Calculated properties

Calculations on trigonal Ti2CdSiO6 [P-3m1] with PBEsol yield a mass density of 4.871 g/cm³, a ⟨dNN⟩ of 1.956 Å, a lattice parameter a of 3.262 Å, a c-axis lattice parameter of 12.29 Å and a mean Ti-site bond distance (CN = 5) of 1.939 Å. With PBE, we obtain for CuAu-ordered GaAlN2 [P-4m2] a mass density of 4.625 g/cm³, a ⟨dNN⟩ of 1.923 Å, a lattice parameter a of 3.168 Å, a c-axis lattice parameter of 4.462 Å and a minimum nearest-neighbour distance for Ga of 1.969 Å. Calculations on rhombohedral lanthanum ferrite (LaFeO3) [R-3c] (initial symmetry R3c) with PBEsol yield a mass density of 7.175 g/cm³, a ⟨dNN⟩ of 2.038 Å, a lattice parameter a of 5.447 Å, a c-axis lattice parameter of 13.12 Å and a minimum nearest-neighbour distance for Fe of 1.934 Å. When LaFeO3 (orthorhombic, Pnma) is measured, the density is 6.63 g/cm³. With PBEsol, we obtain for rhombohedral BiScO3 [R32] a mass density of 7.247 g/cm³, a ⟨dNN⟩ of 2.159 Å, a lattice parameter a of 5.704 Å, a c-axis lattice parameter of 14.73 Å and a mean Bi-site bond distance (CN = 6) of 2.388 Å. With PBE, we obtain for trigonal Pt2Fe [P-3m1] a mass density of 16.84 g/cm³, a ⟨dNN⟩ of 2.648 Å, a lattice parameter a of 2.752 Å, a c-axis lattice parameter of 6.701 Å and a mean Pt-site bond distance (CN = 12) of 2.771 Å. Calculations on CSi2 [Imma] with PBEsol yield a mass density of 3.116 g/cm³, a ⟨dNN⟩ of 1.817 Å, a lattice parameter a of 2.606 Å, a unit-cell parameter b of 11.55 Å, a c-axis lattice parameter of 4.826 Å and a mean C-site bond distance (CN = 4) of 1.751 Å. With PBEsol, we obtain for rhombohedral yttrium orthoaluminate (YAlO3) [R-3c] a mass density of 5.417 g/cm³, a ⟨dNN⟩ of 1.956 Å, a lattice parameter a of 5.257 Å, a c-axis lattice parameter of 12.60 Å and a minimum nearest-neighbour distance for Al of 1.888 Å. When YAlO3 (perovskite, Pnma) is measured, the density is 5.35 g/cm³ (from unit-cell volume). With PBE, we obtain for monoclinic GeSi4 [Cm] a mass density of 2.925 g/cm³, a ⟨dNN⟩ of 2.376 Å, a lattice parameter a of 12.94 Å, a unit-cell parameter b of 3.903 Å, a c-axis lattice parameter of 9.557 Å and a lattice parameter β (conventional cell) of 119.5 °. With rev-vdW-DF2, we obtain for ZnSnPb2O4 [I4mm] a mass density of 7.304 g/cm³, a ⟨dNN⟩ of 2.193 Å, a lattice parameter a of 3.959 Å, a c-axis lattice parameter of 19.22 Å and a mean Pb-site bond distance (CN = 4) of 2.331 Å. With PBE, we obtain for monoclinic Sn3HfO8 [C2/m] a mass density of 7.238 g/cm³, a ⟨dNN⟩ of 2.089 Å, a lattice parameter a of 9.680 Å, a unit-cell parameter b of 6.488 Å, a c-axis lattice parameter of 4.841 Å and a lattice parameter β (conventional cell) of 90.17 °. With rev-vdW-DF2, we obtain for Cd2TeSe [P4mm] a mass density of 6.963 g/cm³, a ⟨dNN⟩ of 2.932 Å, a lattice parameter a of 4.165 Å, a c-axis lattice parameter of 5.929 Å and a mean Cd-site bond distance (CN = 3) of 2.941 Å. Calculations on tetragonal Mo2VGeSi5 [I4mm] with PBE yield a mass density of 6.159 g/cm³, a ⟨dNN⟩ of 2.600 Å, a lattice parameter a of 3.211 Å, a c-axis lattice parameter of 23.84 Å and a mean Mo-site bond distance (CN = 10) of 2.632 Å.